BEEF-vdW on rev-vdW-DF2 geometries run on uncoated rutile-phase SnO2(110), ordered monolayer of the phosphonic acid C2H7O3P (R-PO(OH)2 → RPO3H* + H*, R = ethyl, H* on a surface anion), molecules packed at 2.33 per nm², 1 to a cell (remark: this kind of calculation missed its lab check; sensitive to the slab's thickness; such changes were mostly too negative; protons moved, so the layer isn't quite the equation's product) finished: ΔΦ (vacuum level shift, no band bending) = -1.29 eV